[r2SCAN+U] RbVF3 (space group Pm-3m, #221), calculated at 300 K: third-order anharmonic force in classically sampled thermal configurations as a percent of the harmonic force = 22, percentage contribution of four-phonon processes to the scattering of heat-carrying phonons = 15, tunnelling contribution as a percentage of thermal conductivity = 6
[r2SCAN] La6MoO12 (space group R-3, #148), calculated at 600 K: third-order anharmonic force in classically sampled thermal configurations as a percent of the harmonic force = 21, percentage contribution of four-phonon processes to the scattering of heat-carrying phonons = 10, tunnelling contribution as a percentage of thermal conductivity = 34
[r2SCAN] tantalum digermanide (TaGe2) (space group P6222, #180), calculated at 600 K: third-order anharmonic force in classically sampled thermal configurations as a percent of the harmonic force = 19, percentage contribution of four-phonon processes to the scattering of heat-carrying phonons = 10, tunnelling contribution as a percentage of thermal conductivity = 5
[r2SCAN+U] Mg2Ni3O8 (space group C2/m, #12), calculated at 300 K: third-order anharmonic force in classically sampled thermal configurations as a percent of the harmonic force = 13, percentage contribution of four-phonon processes to the scattering of heat-carrying phonons = 5, tunnelling contribution as a percentage of thermal conductivity = 1
[r2SCAN] LaAsO3 (space group P21/c, #14), calculated at 300 K: third-order anharmonic force in classically sampled thermal configurations as a percent of the harmonic force = 15, percentage contribution of four-phonon processes to the scattering of heat-carrying phonons = 7, tunnelling contribution as a percentage of thermal conductivity = 7
[r2SCAN] rhombohedral erbium oxide fluoride, calculated at 600 K: third-order anharmonic force in classically sampled thermal configurations as a percent of the harmonic force = 21, percentage contribution of four-phonon processes to the scattering of heat-carrying phonons = 10, tunnelling contribution as a percentage of thermal conductivity = 15
[r2SCAN] Na3IrO4 (space group Cmmm, #65), calculated at 300 K: third-order anharmonic force in classically sampled thermal configurations as a percent of the harmonic force = 20, percentage contribution of four-phonon processes to the scattering of heat-carrying phonons = 18, tunnelling contribution as a percentage of thermal conductivity = 3
[r2SCAN+rVV10] CuIn5Se4S4 (space group P-42m, #111), calculated at 600 K: third-order anharmonic force in classically sampled thermal configurations as a percent of the harmonic force = 29, percentage contribution of four-phonon processes to the scattering of heat-carrying phonons = 29, tunnelling contribution as a percentage of thermal conductivity = 10
[r2SCAN] Cu4MnSi2S7 (space group C2, #5), calculated at 300 K: third-order anharmonic force in classically sampled thermal configurations as a percent of the harmonic force = 20, percentage contribution of four-phonon processes to the scattering of heat-carrying phonons = 13, tunnelling contribution as a percentage of thermal conductivity = 4
[r2SCAN] ZnBeSe2 (space group Pna21), at 600 K: third-order anharmonic force in classically sampled thermal configurations as a percent of the harmonic force = 26, percentage contribution of four-phonon processes to the scattering of heat-carrying phonons = 14, tunnelling contribution as a percentage of thermal conductivity = 3
[r2SCAN] CuV(PO4)2 (space group P21/m), at 600 K: third-order anharmonic force in classically sampled thermal configurations as a percent of the harmonic force = 19, percentage contribution of four-phonon processes to the scattering of heat-carrying phonons = 16, tunnelling contribution as a percentage of thermal conductivity = 18
[r2SCAN] CaV2O6 (space group C2/m), at 300 K: third-order anharmonic force in classically sampled thermal configurations as a percent of the harmonic force = 15, percentage contribution of four-phonon processes to the scattering of heat-carrying phonons = 13, tunnelling contribution as a percentage of thermal conductivity = 14
[r2SCAN+U] MnGeTeO6 (space group P-31c, #163), calculated at 600 K: third-order anharmonic force in classically sampled thermal configurations as a percent of the harmonic force = 17, percentage contribution of four-phonon processes to the scattering of heat-carrying phonons = 10, tunnelling contribution as a percentage of thermal conductivity = 9
[r2SCAN] Ag2FeSnS4 (space group I-42m, #121), calculated at 300 K: third-order anharmonic force in classically sampled thermal configurations as a percent of the harmonic force = 23, percentage contribution of four-phonon processes to the scattering of heat-carrying phonons = 31, tunnelling contribution as a percentage of thermal conductivity = 9
[r2SCAN] CsTe2O6 (space group R-3m, #166), calculated at 300 K: third-order anharmonic force in classically sampled thermal configurations as a percent of the harmonic force = 15, percentage contribution of four-phonon processes to the scattering of heat-carrying phonons = 14, tunnelling contribution as a percentage of thermal conductivity = 15
[r2SCAN] CaZrV2O8 (space group I-4m2, #119), calculated at 600 K: third-order anharmonic force in classically sampled thermal configurations as a percent of the harmonic force = 19, percentage contribution of four-phonon processes to the scattering of heat-carrying phonons = 18, tunnelling contribution as a percentage of thermal conductivity = 27